Calculated properties

ZnSiN2 (space group I-42d), holes
functional: r2SCAN+SOC
thermopower at 300 K for a doping level of 1e+18 cm⁻³: 647 uV/K
thermopower at 300 K for a doping level of 1e+19 cm⁻³: 450 uV/K
thermopower at 300 K for a doping level of 1e+20 cm⁻³: 257 uV/K
thermopower at 300 K for a doping level of 1e+21 cm⁻³: 106 uV/K

NaOH·H2O (space group Pbca), free carriers (electrons)
functional: r2SCAN+SOC
thermopower at 300 K for a doping level of 1e+18 cm⁻³: -404 uV/K
thermopower at 300 K for a doping level of 1e+19 cm⁻³: -213 uV/K
thermopower at 300 K for a doping level of 1e+20 cm⁻³: -68 uV/K

tetragonal perovskite strontium zirconium oxide, free carriers (electrons)
functional: r2SCAN+SOC
thermopower at 300 K for a doping level of 1e+18 cm⁻³: -539 uV/K
thermopower at 300 K for a doping level of 1e+19 cm⁻³: -345 uV/K
thermopower at 300 K for a doping level of 1e+20 cm⁻³: -171 uV/K
thermopower at 300 K for a doping level of 1e+21 cm⁻³: -56 uV/K

lanthanum oxyorthosilicate (space group C2/c), free carriers (electrons)
functional: r2SCAN+SOC
thermopower at 300 K for a doping level of 1e+18 cm⁻³: -495 uV/K
thermopower at 300 K for a doping level of 1e+19 cm⁻³: -300 uV/K
thermopower at 300 K for a doping level of 1e+20 cm⁻³: -135 uV/K
thermopower at 300 K for a doping level of 1e+21 cm⁻³: -65 uV/K

Ba2PdF6 (space group Cmce), holes
functional: HSE06+SOC
remark: The holes are so heavy that they may hop rather than move in bands, which the calculation assumes
thermopower at 300 K for a doping level of 1e+18 cm⁻³: 800 uV/K
thermopower at 300 K for a doping level of 1e+19 cm⁻³: 601 uV/K
thermopower at 300 K for a doping level of 1e+20 cm⁻³: 402 uV/K
thermopower at 300 K for a doping level of 1e+21 cm⁻³: 198 uV/K

BaZnBi2 (space group I4/mmm), holes
functional: HSE06+SOC
thermopower at 300 K for a doping level of 1e+18 cm⁻³: 38 uV/K
thermopower at 300 K for a doping level of 1e+19 cm⁻³: 38 uV/K
thermopower at 300 K for a doping level of 1e+20 cm⁻³: 38 uV/K
thermopower at 300 K for a doping level of 1e+21 cm⁻³: 19 uV/K

olivine lithium magnesium phosphate, holes
functional: r2SCAN+SOC
thermopower at 300 K for a doping level of 1e+18 cm⁻³: 649 uV/K
thermopower at 300 K for a doping level of 1e+19 cm⁻³: 451 uV/K
thermopower at 300 K for a doping level of 1e+20 cm⁻³: 259 uV/K
thermopower at 300 K for a doping level of 1e+21 cm⁻³: 109 uV/K

MgY2F8 (space group C2/m), holes
functional: r2SCAN+SOC
remark: The holes are so heavy that they may hop rather than move in bands, which the calculation assumes
thermopower at 300 K for a doping level of 1e+18 cm⁻³: 811 uV/K
thermopower at 300 K for a doping level of 1e+19 cm⁻³: 612 uV/K
thermopower at 300 K for a doping level of 1e+20 cm⁻³: 414 uV/K
thermopower at 300 K for a doping level of 1e+21 cm⁻³: 212 uV/K

rock salt tin(II) sulfide, free carriers (electrons)
functional: HSE06+SOC
thermopower at 300 K for a doping level of 1e+18 cm⁻³: -155 uV/K
thermopower at 300 K for a doping level of 1e+19 cm⁻³: -230 uV/K
thermopower at 300 K for a doping level of 1e+20 cm⁻³: -73 uV/K
thermopower at 300 K for a doping level of 1e+21 cm⁻³: -24 uV/K

Ta3BiO9 (space group P2_1/m), holes
functional: r2SCAN+SOC
thermopower at 300 K for a doping level of 1e+18 cm⁻³: 655 uV/K
thermopower at 300 K for a doping level of 1e+19 cm⁻³: 457 uV/K
thermopower at 300 K for a doping level of 1e+20 cm⁻³: 262 uV/K
thermopower at 300 K for a doping level of 1e+21 cm⁻³: 94 uV/K

ZnNa2GeO4 (space group Pc), free carriers (electrons)
functional: HSE06+SOC
thermopower at 300 K for a doping level of 1e+18 cm⁻³: -371 uV/K
thermopower at 300 K for a doping level of 1e+19 cm⁻³: -184 uV/K
thermopower at 300 K for a doping level of 1e+20 cm⁻³: -55 uV/K

hexagonal rubidium antimonide (space group P6_3/mmc), holes
functional: r2SCAN+SOC
remark: The undoped crystal's own electrons and holes change the coefficient by 10 μV/K or more up to 10¹⁹ per cm³ at 600 K and up to 10²⁰ at 900 K, and the second set's often at heavier doping and lower temperature too. Those values, of which some even have their sign reversed, hang on the gap, and on giving electrons and holes the same relaxation time. r2SCAN usually makes a gap too narrow. HSE06 gives these bands a gap of 0.59 eV
thermopower at 300 K for a doping level of 1e+18 cm⁻³: 753 uV/K
thermopower at 300 K for a doping level of 1e+19 cm⁻³: 556 uV/K
thermopower at 300 K for a doping level of 1e+20 cm⁻³: 359 uV/K
thermopower at 300 K for a doping level of 1e+21 cm⁻³: 165 uV/K

Bi2TmO4Br (space group P4/mmm), free carriers (electrons)
functional: HSE06
thermopower at 300 K for a doping level of 1e+18 cm⁻³: -326 uV/K
thermopower at 300 K for a doping level of 1e+19 cm⁻³: -146 uV/K
thermopower at 300 K for a doping level of 1e+20 cm⁻³: -40 uV/K

AlInAg2Te4 (space group I-4), free carriers (electrons)
functional: r2SCAN+SOC
thermopower at 300 K for a doping level of 1e+18 cm⁻³: -219 uV/K
thermopower at 300 K for a doping level of 1e+19 cm⁻³: -76 uV/K
thermopower at 300 K for a doping level of 1e+20 cm⁻³: -53 uV/K

Re2MgSr4O12 (space group R-3m), free carriers (electrons)
functional: r2SCAN+SOC
thermopower at 300 K for a doping level of 1e+18 cm⁻³: -717 uV/K
thermopower at 300 K for a doping level of 1e+19 cm⁻³: -518 uV/K
thermopower at 300 K for a doping level of 1e+20 cm⁻³: -321 uV/K
thermopower at 300 K for a doping level of 1e+21 cm⁻³: -133 uV/K

tungsten telluride (space group P-6m2), holes
functional: HSE06+SOC
thermopower at 300 K for a doping level of 1e+18 cm⁻³: 459 uV/K
thermopower at 300 K for a doping level of 1e+19 cm⁻³: 266 uV/K
thermopower at 300 K for a doping level of 1e+20 cm⁻³: 95 uV/K
thermopower at 300 K for a doping level of 1e+21 cm⁻³: 24 uV/K